1. MgCdZn₃O₅ (space group Cm, monoclinic), neutral vacancy on the oxygen sublattice (VO) (site 5 of 5), 30-atom cell, from the pure elements: optB88-vdW (remark: doubtful: it includes the strain energy of another functional's geometry) formation energy 3.66 eV
2. Ga₃Al₃N₅P (space group Cm, monoclinic), neutral aluminum interstitial (Alᵢ), 36-atom cell, from the pure elements: DFT (r2SCAN) formation energy 4.64 eV
3. Sr₂TiTaO₆ (space group Fm-3m, cubic), neutral titanium-on-tantalum antisite defect (TiTa), 40-atom cell, from the pure elements: DFT (r2SCAN) formation energy -1.41 eV
4. Ba₃MgY₃Se₈ (space group R-3m, rhombohedral), neutral vacancy on the barium sublattice (VBa), 30-atom cell, from the pure elements: MACE-MPA-0 (machine-learned potential) formation energy 2.34 eV
5. Au₂In₂BiSb (space group P-4m2, tetragonal), neutral vacancy on the indium sublattice (VIn) (site 1 of 2), 24-atom cell, from the pure elements: DFT (r2SCAN) formation energy 0.96 eV
6. CdSn₆ZnO₈ (space group Pm, monoclinic), neutral vacancy on the oxygen sublattice (VO) (site 6 of 8), 32-atom cell, from the pure elements: r2SCAN+D3(BJ) formation energy 3.11 eV
7. Cd3Zn3S4Se2 (space group P1), neutral Se interstitial, 36-atom cell, from the pure elements: PET-OMat-S (machine-learned potential) formation energy 1.69 eV
8. RuIr₂Co (space group I-4m2, tetragonal), neutral vacancy on the iridium sublattice (VIr) (site 1 of 2), 32-atom cell, from the pure elements: hybrid DFT (HSE06) (remark: doubtful: it includes the strain energy of another functional's geometry) formation energy -6.36 eV